Simulation summary

According to r2SCAN, tetragonal MnNi4Pt4 in #139 has an imaginary part of the dielectric constant due to interband transitions at 0.5 eV of 80, an imaginary part of the dielectric constant due to interband transitions at 0.75 eV of 55, an imaginary part of the dielectric constant due to interband transitions at 1 eV of 43, an imaginary part of the dielectric constant due to interband transitions at 1.25 eV of 34, an imaginary part of the dielectric constant due to interband transitions at 1.5 eV of 30 and an imaginary part of the dielectric constant due to interband transitions at 2 eV of 22. At the r2SCAN shifted to the HSE06 gap level, monoclinic KBeGaAs2 in #12 shows a refractive index (589 nm, 9° from c) of 3.00, a refractive index n_b at 589 nm of 3.07 and an index of refraction at 589 nm approximately perpendicular to the bc-plane of 3.42. According to r2SCAN+rVV10 shifted to the HSE06 gap, monoclinic HgBeTe2 in #8 has a n(589 nm) for E ⊥ bc of 3.48, a refractive index n_b at 589 nm of 3.51 and a RI at 589 nm (along c) of 3.77. According to r2SCAN, monoclinic VNiSi in #11 has a per-atom electron population of the occupied V(3d) states of 4.0, an E_F-referenced center of mass of the occupied V 3d partial DOS of -1.99 eV, a per-atom electron population of the occupied Ni(3d) states of 8.8, an E_F-referenced center of mass of the occupied Ni 3d partial DOS of -2.78 eV, a per-atom electron population of the occupied Si(3p) states of 3.2 and an E_F-referenced center of mass of the occupied Si 3p partial DOS of -4.13 eV. According to r2SCAN, tetragonal CoFeAlSe4 in #91 has a mean atoms-in-molecules (AIM) charge on Co of 0.64 e, a mean atoms-in-molecules (AIM) charge on Fe of 0.95 e, a mean atoms-in-molecules (AIM) charge on Al of 2.22 e and a mean atoms-in-molecules (AIM) charge on Se of -0.95 e. According to r2SCAN, the 121Sb Mössbauer spectrum of Ni6SbSe2 in I4mm has a δ_IS (Sb, rel. to InSb) of 3.44 mm/s, an antimony nuclear quadrupole coupling e²Qq of -0.19 mm/s, a principal EFG component V_zz at the Sb site of 0.43 ×10²¹ V/m² and an antimony electric field gradient (EFG) asymmetry parameter of 0.00. At the r2SCAN level, tetragonal Nb5CrRu4 in #123 shows a D(E_F) of 0.52 per eV per atom. According to r2SCAN, trigonal NbW2 in #164 has an avg. Bader vol. (Nb) of 14.0 Å^3 and an avg. Bader vol. (W) of 17.7 Å^3. At the r2SCAN+rVV10 level, rhombohedral ordered KI0.5Br0.125Cl0.375 in #166 shows a per-atom electron population of the occupied Cl(3p) states of 5.8 and a VBM-referenced center of mass of the occupied Cl 3p partial DOS of -1.78 eV. According to r2SCAN, MgIrCuSn in F-43m has a per-atom electron population of the occupied Ir(5d) states of 8.5, an E_F-referenced center of mass of the occupied Ir 5d partial DOS of -2.70 eV, a per-atom electron population of the occupied Cu(3d) states of 9.8, an E_F-referenced center of mass of the occupied Cu 3d partial DOS of -3.50 eV, a per-atom electron population of the occupied Sn(5s) states of 1.4 and an E_F-referenced center of mass of the occupied Sn 5s partial DOS of -8.85 eV. At the r2SCAN level, monoclinic NaCuF4 in #14 shows an energy separation between the two highest valence bands of 0.24 eV. At the r2SCAN level, monoclinic Y2Ni2Zn3 in #12 shows an avg. Bader vol. (Y) of 16.0 Å^3, an avg. Bader vol. (Ni) of 17.8 Å^3 and an avg. Bader vol. (Zn) of 17.4 Å^3. According to r2SCAN, cubic Ta4Co2C in #227 has a rigidity modulus of 126 GPa, a Young's modulus (Y) of 324 GPa, a lateral contraction ratio ν of 0.28, a calculated density of 14.4 g/cm^3, a B of 246 GPa and a universal anisotropy factor A_U of 0.00. According to r2SCAN+rVV10, orthorhombic Ba2FeSbSe5 in #62 has a per-atom electron population of the occupied Ba(5p) states of 6.0, a VBM-referenced center of mass of the occupied Ba 5p partial DOS of -12.62 eV, a per-atom electron population of the occupied Fe(3d) states of 6.3, a VBM-referenced center of mass of the occupied Fe 3d partial DOS of -3.73 eV, a per-atom electron population of the occupied Sb(5s) states of 1.8 and a VBM-referenced center of mass of the occupied Sb 5s partial DOS of -8.38 eV. At the r2SCAN level, monoclinic LiScOS in #14 shows a mean atoms-in-molecules (AIM) charge on Li of 0.89 e, a mean atoms-in-molecules (AIM) charge on Sc of 1.99 e, a mean atoms-in-molecules (AIM) charge on O of -1.42 e and a mean atoms-in-molecules (AIM) charge on S of -1.46 e. According to r2SCAN, WMo3B4 in Amm2 has an abs. cross section per particle volume (small sphere in water, 400–700 nm) of 16 μm²/μm³ and an abs. cross section per particle volume (small sphere in water, 700–1350 nm) of 3.6 μm²/μm³.